RuCl2(CO)3 adsorbed on Ru/Si-terminated CsCl-type RuSi(110) precovered with 16.5 Ru per nm², 0.97 nm² cell by r2SCAN+rVV10//rev-vdW-DF2 (remark: the same calculation in rev-vdW-DF2 missed its lab check on clean surfaces; the program warned about an electronic state; an adsorbed state may be short-lived; it may split as it lands) => adsorption energy ΔE_ads (exothermic negative) -6.80 eV, ΔE_ads relative to the clean surface (positive = weaker adsorption) -3.43 eV